First-principles data

r2SCAN shifted to the HSE06 gap predicts that Mg2NbPd3Sb3 [Cc] has a refractive index n along [010] at λ = 589 nm of 4.47, an index of refraction at 589 nm for light polarized perpendicular to the ab-plane of 4.45 and a na(589 nm) of 4.40.
r2SCAN shifted to the HSE06 gap + spin-orbit coupling gives UO2Br2 [Pnma] a na(589 nm) of 2.20, a refractive index n along [010] at λ = 589 nm of 3.00 and an index of refraction along c at a wavelength of 589 nm of 2.19.
r2SCAN shifted to the HSE06 gap gives Na₃PSSe₃ [R3c, rhombohedral] a n(E ⊥ c) at 589 nm of 2.30 and an index of refraction along c at a wavelength of 589 nm of 2.23.
r2SCAN+rVV10 shifted to the HSE06 gap gives CsI₃Yb [Pnma, orthorhombic] a na(589 nm) of 1.88, a refractive index n along [010] at λ = 589 nm of 1.89 and an index of refraction along c at a wavelength of 589 nm of 1.88.